Calculated properties

PBEsol+U gives ordered Zn₀.₅Cd₀.₅O₂ in P2₁/c, No. 14 (remark: doubtful: it includes the strain energy of another functional's geometry) an energy of mixing from ZnO2 and CdO2 in the Pa-3 structure of 26.84 meV/atom.

HSE predicts that Pb substituting for Ga in wurtz-stannite AgCd₂GaS₄ (1 in 4) has a lattice constant a of 8.263 Å, a lattice constant b of 7.048 Å, a lattice constant c of 6.701 Å, a mean distance from the doped site to its 4 nearest neighbours of 2.645 Å and a change in volume per atom of 3.030 %.

vdW-DF3-opt1 gives Zn substituting for Al (next to 6 Al, 3 Cu and 3 W) in WMoCu₂Al₈ in P312, No. 149 (1 in 24) a density of states within about 0.4 eV of the Fermi level of 0.561 states/eV per atom.

r²SCAN predicts that the (100) facet of cadmium oxide in I4/mcm, No. 140 (7.6 Å film) has a calculated smallest direct gap of 1.521 eV. Measurements on bulk CdO (rocksalt, Fm-3m) find a smallest direct gap of 2.3 eV (optical band gap).